Calculated properties

A Zn atom (bonded to 4 O; 2.80 Å from the defect) at an O vacancy holding one H (charge +1; as H on metal; the missing O was bonded to 1 In and 3 Zn; nearest metals Zn at 1.9 Å, Zn at 2.0 Å, In at 2.0 Å, Zn at 2.8 Å and Zn at 3.3 Å) in amorphous InGaZnO4 (a-InGaZnO4) was studied in LAK on r²SCAN geometries (remark: such values missed their lab check; a learned potential made the glass; includes a lasting rearrangement of the glass), where its nuclear quadrupole coupling constant C_Q of ⁶⁷Zn equals -16.8 MHz.
A Zn atom (bonded to 4 O; 3.60 Å from the defect) at an O vacancy holding one H (charge +1; as H on metal; the missing O was bonded to 1 In and 3 Zn; nearest metals Zn at 2.0 Å, Zn at 2.0 Å, In at 2.4 Å, Zn at 2.4 Å and Zn at 3.2 Å) in amorphous In-Zn oxide (In:Zn = 1:3) was studied in LAK on r²SCAN geometries (remark: such values missed their lab check; a learned potential made the glass; the sign means little, as η is near 1), where its nuclear quadrupole coupling constant C_Q of ⁶⁷Zn equals 16.1 MHz.